Computed values

a Mg monomer on W(110) (unreacted with the surface) was studied in DFT-PBEsol (remark: the same calculation in r2SCAN+rVV10 missed its lab check), where its binding energy against the free atom (positive if bound) equals 2.27 eV. A surface Si atom (bonded to 4 Si, and to Al of the adsorbate; 1.7 Å below the adsorbate-free surface's top heavy atom) beside intact adsorbed AlHMe2 on bare Si(100) p(2×2) surface with tilted dimers (coverage 0.85 per nm²) was studied in PBEsol ΔSCF on r2SCAN+rVV10 geometries (remark: its lab check passed, but had no case like this; at best metastable, as a reacted form is lower), where its core-level Si 2p3/2 binding energy (from the vacuum level of the adsorbate-free surface, calibrated to one measured line) equals 104.69 eV and its core-level Si 2p3/2 binding-energy shift (relative to the substrate's own line) equals 0.35 eV. Within DFT-PBEsol, the 8-formula-unit perovskite SrTiO3 cell containing 1 Ga and 1 Nb in place of Ti atoms (lowest arrangement found, stress-free, space group P1, pseudocubic axes a ≤ b ≤ c, single domain at 0 K and fixed strain) (remark: the same calculation in r2SCAN+rVV10 missed its lab check; a very soft mode makes the permittivity uncertain along one axis; functionals disagree over twofold along one direction; the cell is polar, so this may be a frozen ferroelectric's response; omits the quantum motion that keeps real SrTiO3 non-polar) is found to have a lowest principal static permittivity of 111, a middle principal static permittivity of 128 and a highest principal static permittivity of 352. A N substitutional on O (N_O) in ZnGaInO4 (space group P2/m, monoclinic) (with its cations ordered, on the O site with 2 Ga + 2 Zn neighbours at a mean 1.99 Å, net spin 1 μB at charge +2 and 2 μB at charge +1, in a metastable form at charge +1) was studied in HISS (remark: one charge is never the lowest (negative U); from an extrapolated curve; such barriers missed their lab check, and real ones can be far lower), where its classical capture barrier from the configuration-coordinate curves (electron capture at charge +2) equals 0.15 eV, its Marcus capture barrier (electron capture at charge +2) equals 0.17 eV and its Marcus capture barrier (hole capture at charge +1) equals 1.72 eV. the 3-cation-layer brookite TiO2(010) slab in vacuum (indexed on a 9.2 × 5.4 × 5.1 Å cell, bare) was studied in HSE06 on r2SCAN+rVV10 geometries (remark: not checked against measurements; these methods wrongly put other TiO2 phases below rutile), where its energy relative to the bulk rutile (P42/mnm) phase equals 391.9 meV per cation and its energy of the crystal that it was cut from relative to the bulk rutile (P42/mnm) phase equals -41.7 meV per cation. Within rev-vdW-DF2, CH3CHCH adsorbed on TiN(100) exposing both N and Ti atoms (remark: this method missed its lab check) is found to have a formation energy (against CH4(g) and H2(g)) of 3.13 eV. Within DFT (LDA), the polar Pca2₁ phase of HfO2 with 12.5 cat.% Ce ((111) film at +2% biaxial strain, one quasi-random Hf28Ce4O64 cell) (remark: not checked against measurements) is found to have a mean static permittivity (at fixed strain) of 26.0, a static permittivity normal to the film (at fixed strain) of 24.2, a mean optical permittivity of 5.51, a static permittivity along the long axis a (at fixed strain) of 22.5, a static permittivity along b (at fixed strain) of 28.2 and a static permittivity along the polar axis c (at fixed strain) of 27.3. the dissociation of SiH4* into SiH3* and H* on the Si-terminated C54 TiSi2(111) surface precovered with 10.3 Cl atoms/nm² (1.36 nm² cell) was studied in optB88-vdW//rev-vdW-DF2 (remark: the same calculation in rev-vdW-DF2 missed its lab check on clean surfaces' barriers; the layer has a lower arrangement that the search missed; the surface itself rearranges; counts from the reactant's rearranged layer; the top may be too high, as its layer is in a higher form than the reactant's; may include a further rebuilding of the surface), where its energy of the transition state relative to the gas-phase reactant equals 0.91 eV.